- first transition state of Ge-Se bond scission in GeH2(OH)-SeGeH3 (cluster model of GeSe) by acid hydrolysis with H3O⁺ in water, 3 further explicit waters, etchant at 1 mol/L, associative path; at this point: 4 H transfers: B3LYP-D4/C-PCM Ge-Se distance (bond to the leaving group) 2.482 Å, magnitude of the imaginary frequency 37 cm-1
- Si–Si bond scission in SiF3-SiH3 (Si cluster model) by aqueous F⁻ in the presence of NH4⁺, with 3 extra water molecules treated explicitly, 1 mol L⁻¹ preassembled etchant, via an associative pathway: LC-ωPBE-D3(BJ)/SMD//B3LYP-D4 (remark: this method missed its lab check; in ωB97M-V/SMD it lies below a neighboring minimum, so is no barrier from that side) Gibbs energy of the fourth transition state relative to the separated reactants (2 H transfers, 25 °C) 52.4 kJ/mol
- single Cu adatom on Ti-substituted Al(111) (Ti in 1/4 of the top layer): PBEsol (remark: the same calculation in r2SCAN+rVV10 missed its lab check on metal adatoms; the adatom is metastable, as it's lower once it enters or rearranges the surface; the added element's arrangement is assumed) adsorption energy from the free atom (negative if bound) -3.115 eV
- monolayer HfSe2 supported by a polar CuBiP2Se6 monolayer, √3×√3 supercell stacked on 1×1 with a 30° rotation, lattice mismatch taken up by the polar layer, whose dipole points away from the HfSe2 on its side without Cu: optB86b-vdW (remark: not checked against measurements) valence band maximum relative to the vacuum above -5.642 eV, conduction band minimum relative to the vacuum above -5.127 eV